Simulation summary

According to rev-vdW-DF2//r2SCAN+rVV10, the reaction MoO2Cl2 → MoO2Cl* + Cl* at a full inhibitor layer of methanesulfonic acid (bound by MeSO3H → CH3SO3* + ½ H2; 5.9 per nm²) on pristine Mo(110) (1.54 nm² of surface per supercell) (remark: not checked against measurements; the inhibitors move aside, over an unknown barrier; the top may be a constrained point on the way into the layer) has a TS energy relative to separated reactants of 0.47 eV.
At the r2SCAN+rVV10 on rescaled rev-vdW-DF2 geometries level, out-diffusion of hydrogen at the (111) face of palladium (hydrogen at 1.7 atoms per nm², moving from its lowest energy minimum at depths of 2.15 to 4.3 Å to its lowest at depths up to 2.15 Å) shows an overall activation energy (no ZPE) of 0.16 eV.
At the RPBE on rescaled r2SCAN geometries level, a free-standing 0.93 nm diameter [110] nanowire of NbP [I41md] (20 atoms per repeat, as Nb10P10) (remark: not checked against measurements; partly reconstructed from the ideal cut) shows an excess energy with respect to bulk at 0 K of 0.823 eV per atom and an excess energy normalized by the nominal surface area at 0 K of 1.89 J m⁻².
According to LAK on r2SCAN geometries, an O atom (bonded to 1 In, 1 Ga and 1 Zn; 3.46 Å from the defect) at an O vacancy holding two H (charge +2; as one H on metal and a hydroxyl; the missing O was bonded to 1 Ga and 2 Zn; nearest metals Ga at 1.8 Å, Zn at 2.5 Å, Zn at 2.8 Å, In at 3.1 Å and Ga at 3.7 Å) in amorphous InGaZnO4 of low density (4.75 g/cm³) (remark: such values missed their lab check; a learned potential made the glass) has a ¹⁷O C_Q of 4.07 MHz.
At the RPBE ΔSCF on r2SCAN+rVV10 geometries level, a C atom (bonded to 2 H and 2 C; one of 2 alike) of intact adsorbed BuOH on bare W(110) surface (adsorption density 0.88 nm⁻²) (remark: not checked against measurements) shows a core-level C 1s binding-energy shift (relative to C bonded to 2 H and 2 C in gaseous BuOH, 1.52 and 1.52 Å from its heavy neighbours, after adding the adsorbate-free surface's work function) of -0.60 eV.
According to HSE06-D3(BJ)//r2SCAN+rVV10, the reaction O-H* + MoCl5 → O-MoCl4* + HCl at a full inhibitor layer of (dimethylamino)trimethylsilane (bound by SiMe3(NMe2) + H* → SiC3H9* + C2H7N; 2.8 per nm²), less one molecule per cell, on Cu₂O(100) model of the Cu native oxide, with 5.6 bridging OH sites per nm² (1.43 nm² of surface per supercell) (remark: not checked against measurements; its electronic state is in doubt) has a TS energy relative to separated reactants of -1.15 eV, a transition-state energy relative to the adsorbed state of 1.01 eV and a transition-state destabilization by the inhibitor (positive if raised), inhibited minus uninhibited surface at their respective best sites of 0.85 eV.
According to optB88-vdW//r2SCAN+rVV10, the reaction HfCl4 → HfCl3* + Cl* at a full inhibitor layer of (dimethylamino)trimethylsilane (bound by SiMe3(NMe2) → SiC5H14N* + ½ H2; 1.8 per nm²), less one molecule per cell, on pristine Pt(111) (1.67 nm² of surface per supercell) (remark: not checked against measurements) has a reaction energy with the products still adsorbed, referenced to the separated reactants of -2.01 eV.
At the r2SCAN meta-GGA level, a Zn atom (bonded to 4 O; 3.61 Å from the defect) at an O vacancy (charge 0; the missing O was bonded to 1 In and 3 Zn; nearest metals Zn at 1.4 Å, Zn at 1.8 Å, In at 2.0 Å, Zn at 2.5 Å and Zn at 3.1 Å) in amorphous In-Zn-O with In:Zn = 1:3 (remark: not checked against measurements; a learned potential made the glass; the structure isn't a minimum in HSE06; with the core hole its sign may differ) shows an initial-state Zn 1s core-level binding energy shift relative to the Zn average in the defect-free film of 0.06 eV and an initial-state contribution to the Zn 1s binding energy shift, referenced to the same atom with no defect present of 0.30 eV.